Simulation summary

## Al(CH3)2Cl on the Al/Ir-terminated (110) surface of IrAl
detailed balance with unit sticking on rev-vdW-DF2 results
remark: this method missed its lab check on binding energies
desorption rate constant at 200 °C, log10(k/s⁻¹): -1.3
desorption rate constant at 300 °C, log10(k/s⁻¹): 2.1
desorption rate constant at 400 °C, log10(k/s⁻¹): 4.5

## NbSi2 [P6422], (11-21) surface, outer planes as cut: NbSi/Si/Si/NbSi at depths of 0.0/0.1/1.5/1.6 Å
RPBE//rev-vdW-DF2 results
remark: not checked against measurements
vacuum work function: 4.10 eV
expt.: NbSi2 (P6222): work function = 4.34 eV